DFT results

monoclinic Al4InNPAs3 (Cm, monoclinic)
functional: r2SCAN
mean electron effective mass: 0.16 electron masses

rhombohedral ordered Mg0.4Zn0.6S0.8Se0.2 (R3m, rhombohedral)
functional: r2SCAN
mean electron effective mass: 0.21 electron masses

trigonal yttrium scandium indium nitride (YSc4InN6) (P-3m1, trigonal)
functional: r2SCAN-L
mean electron effective mass: 0.37 electron masses

CaPb2Cl6 (C2/m)
functional: rVV10
mean electron effective mass: 0.65 electron masses

monoclinic TlMgAlI2Br4 (C2, monoclinic)
functional: r2SCAN
mean electron effective mass: 0.73 electron masses

trigonal Ba2SH2 (P-3m1, trigonal)
functional: r2SCAN+D3(BJ)
mean electron effective mass: 0.69 electron masses

rhombohedral ordered Ga1.5Al1.5BAs4 (R3m, rhombohedral)
functional: PBEsol+D3(BJ)
mean electron effective mass: 0.25 electron masses

trigonal CdMg5S5Se (P3m1, trigonal)
functional: optB86b-vdW
mean electron effective mass: 0.26 electron masses